DFT results

Ga<sub>2</sub>GeS in I-42d | r²SCAN+SOC (remark: The undoped crystal's own electrons and holes change the coefficient by 10 μV/K or more up to 10¹⁸ per cm³ at 900 K, and the second set's often at heavier doping and lower temperature too. Those values hang on the gap, and on giving electrons and holes the same relaxation time. r2SCAN usually makes a gap too narrow. HSE06 gives these bands a gap of 1.54 eV) | undoped Seebeck coefficient (a, 900 K): -488 μV/K | undoped Seebeck coefficient (c, 900 K): -495 μV/K
AuIrS<sub>2</sub> in R-3m, T = 300 K | DFT-r2SCAN | frequency below which heat is carried (50%): 62 cm-1 | frequency below which heat is carried (90%): 134 cm-1
GaAlTe<sub>2</sub> in P-6m2, mobile holes (h⁺) | HSE06+SOC | Seebeck coefficient at 900 K (doping 1e+18 per cm³): 520 μV/K | Seebeck coefficient at 900 K (doping 1e+19 per cm³): 329 μV/K | Seebeck coefficient at 900 K (doping 1e+20 per cm³): 146 μV/K
YMoN<sub>3</sub> in Cmcm, T = 600 K | DFT-r2SCAN | median free path (heat carriers): 18 nm | median speed (heat carriers): 3.4 km/s | median lifetime (heat carriers): 4.8 ps